Computed values

K2WCl6 (Fm-3m); r2SCAN+SOC; density of states at the Fermi level: 1.101 states/eV per atom
Hg3S2Se (P-3m1), on the lattice of Pb3S2Se; RPBE (remark: doubtful); density of states at the Fermi level: 0.622 states/eV per atom
HgMoTa₂ (Fm3̄m); PBE (remark: doubtful); density of states at the Fermi level: 0.237 states/eV per atom; mean Fermi velocity: 2.349 10⁵ m/s
LaMg₇ (P4/mmm), biaxial ε∥ = +2%, (001) plane; PBE+SOC; density of states at the Fermi level: 0.565 states/eV per atom
1T-platinum ditelluride; LDA; density of states at the Fermi level: 0.458 states/eV per atom; mean Fermi velocity: 5.650 10⁵ m/s
nickel monosilicide (NiSi) (P6₃/mmc); PBE; density of states at the Fermi level: 0.460 states/eV per atom; mean Fermi velocity: 7.213 10⁵ m/s
rock-salt titanium(IV) carbide (Fm3̄m), biaxial ε∥ = +2%, (111) plane; PBE; density of states at the Fermi level: 0.159 states/eV per atom; energy relative to the unstrained cell: 12.98 meV/atom; mean in-plane stress, positive in tension: 9.940 GPa
NiSiN₂ (P3m1), +4.5% shear deformation between [112̄0] and [0001]; PBE; density of states at the Fermi level: 0.610 states/eV per atom; mean Fermi velocity: 2.483 10⁵ m/s
ordered GaTe₀.₅S₀.₅ (R3̄m); vdW-DF-cx; density of states at the Fermi level: 0.443 states/eV per atom; mean Fermi velocity: 9.087 10⁵ m/s
ordered In₀.₅Ga₀.₅Bi (R3m), lattice fixed to that of InGaSb₂; PBEsol; density of states at the Fermi level: 0.089 states/eV per atom
NiIrSi (F4̄3m), lattice fixed to that of CoNiSi; r2SCAN; density of states at the Fermi level: 0.655 states/eV per atom; mean Fermi velocity: 4.214 10⁵ m/s
ordered AuBr₀.₅I₀.₅ (Amm2), biaxial ε∥ = +2%, (010) plane; PBE+D3; density of states at the Fermi level: 0.092 states/eV per atom
RhRu (R3̄m); r2SCAN; density of states at the Fermi level: 0.993 states/eV per atom; mean Fermi velocity: 6.528 10⁵ m/s
InPdLi₂ (F4̄3m); PBEsol; density of states at the Fermi level: 0.384 states/eV per atom; mean Fermi velocity: 8.674 10⁵ m/s
AuAgHg2 (Pmm2); PBEsol; density of states at the Fermi level: 0.332 states/eV per atom; mean Fermi velocity: 11.34 10⁵ m/s
IrSe2 (P-3m1); PBE+D3(BJ); density of states at the Fermi level: 0.632 states/eV per atom; mean Fermi velocity: 4.402 10⁵ m/s
CoNi3Ge4 (R3), on the lattice of CoNi3Si4; LDA; density of states at the Fermi level: 0.414 states/eV per atom
CuZnSn2O6 (R3); PBE; density of states at the Fermi level: 0.487 states/eV per atom; spin polarisation near the Fermi level: -100 %; largest spin moment on one atom: 0.629 μB
NbSi₄C₅ (I4̄m2); r2SCAN; density of states at the Fermi level: 0.328 states/eV per atom
zinc-blende indium monobismuthide; LDA (VWN); density of states at the Fermi level: 0.105 states/eV per atom
arsenic anhydride (As₂O₅) (Cmmm); PBEsol; density of states at the Fermi level: 0.195 states/eV per atom
MoTiS₄ (P6̄m2), P = 6 GPa; PBEsol; density of states at the Fermi level: 0.299 states/eV per atom
Sn₄Ir₃Co (R3), lattice fixed to that of CoNi₃Sn₄; PBEsol; density of states at the Fermi level: 0.174 states/eV per atom
HfYC₂ (R3̄m), lattice fixed to that of YNbC₂; LDA; density of states at the Fermi level: 0.422 states/eV per atom; mean Fermi velocity: 6.505 10⁵ m/s
Ni₂CoSi₆ (Immm); PBEsol; density of states at the Fermi level: 0.144 states/eV per atom
vanadium(IV) sulfide (VS₂) (P3̄m1), +3.6% biaxial strain in (0001), no Poisson relaxation; LDA; density of states at the Fermi level: 0.949 states/eV per atom; mean Fermi velocity: 2.643 10⁵ m/s; mean in-plane stress, positive in tension: 7.796 GPa
rock-salt columbium carbide; PBEsol; density of states at the Fermi level: 0.357 states/eV per atom; mean Fermi velocity: 8.227 10⁵ m/s
nickel sulphide (NiS) (Fm3̄m), +1% biaxial strain in (001), no Poisson relaxation; BLYP; density of states at the Fermi level: 0.805 states/eV per atom; mean Fermi velocity: 6.029 10⁵ m/s; energy relative to the unstrained cell: 2.037 meV/atom; mean in-plane stress, positive in tension: 2.419 GPa
RuSi₂ (Fm3̄m); r2SCAN; density of states at the Fermi level: 0.792 states/eV per atom; mean Fermi velocity: 5.465 10⁵ m/s
InCd (Cmmm); rev-vdW-DF2; density of states at the Fermi level: 0.424 states/eV per atom
Cd₄YPO₄ (P4/mmm); PBE; density of states at the Fermi level: 0.018 states/eV per atom; shear modulus (Hill average): 35.27 GPa; Young's modulus (Hill average): 93.22 GPa; elastic constant C11: 149.1 GPa; elastic constant C12: 86.62 GPa; elastic constant C13: 46.73 GPa
CoSb₆Te₂ (P6̄2m); r2SCAN+SOC; density of states at the Fermi level: 0.600 states/eV per atom